francium gold protactinium telluride (FrAuPaTe$_{3}$) (Cmcm, #63) by r²SCAN+rVV10 shifted to the HSE06 gap → refractive index at 589 nm (along a) 3.04, refractive index at 589 nm (along b) 2.73, refractive index at 589 nm (along c) 2.95
sodium thallium neptunium bromide (NaTlNpBr$_{6}$) (P$\bar{3}$1c, #163) by r²SCAN+rVV10 shifted to the HSE06 gap → refractive index at 589 nm (across c) 2.03, refractive index at 589 nm (along c) 2.04